Computed values

- ScAl (Pm-3m): PBEsol + defect scattering theory (remark: not checked against measurements; may not be converged with the cell's size; it's magnetic in only some functionals) residual resistivity per at.% of excess Sc (dilute limit, with Sc on Al's site as the compensating defect) 20.5 μΩ cm
- Al₃Sc (#221): PBEsol + defect scattering theory (remark: not checked against measurements; this defect holds the excess only above a site fraction of about 3e-09 at 400 °C) residual resistivity per at.% of excess Sc (dilute limit, with Sc on Al's site as the compensating defect) 16.2 μΩ cm